When antimony replacing selenium (Sb_Se) in monoclinic SnGeSeTe in Cm (1 out of 9) is calculated with optPBE-vdW (remark: doubtful: it includes the strain energy of another functional's geometry), the substitution energy is 1.1 eV.
When a (112̄0)-oriented film of PtNiO₂ (roughly 7 angstroms thick, using the ordered phase's crystallographic axes) is calculated with hybrid DFT (HSE06) (remark: not the ground state), the calculated band gap is 0.0 eV.
When a neutral niobium interstitial (Nbᵢ) in orthorhombic NaBaNb₂O₆ in Cmmm (30 atoms per supercell, pure elements as reference) is calculated with DFT (r2SCAN), the defect formation energy is 3.4 eV.
We ran DFT (PBEsol) on Ge substituting for Sn in Ga2SnBi2 in I4/mmm (1 in 5) and found that its DOS near E_F (about ±0.4 eV) is 0.526 states/eV per atom.